{"compound": "Hf1 Ir1 O6 Sr2", "space_group": "C2/m, #12", "method": "r2SCAN", "lattice constant a [Å]": 9.819, "lattice constant b [Å]": 5.661, "lattice constant c [Å]": 5.720}
{"compound": "WMoP2Sb2", "space_group": "Cm", "method": "r2SCAN", "lattice constant a [Å]": 12.04, "lattice constant b [Å]": 3.285, "lattice constant c [Å]": 5.445, "β of the conventional cell [°]": 90.14}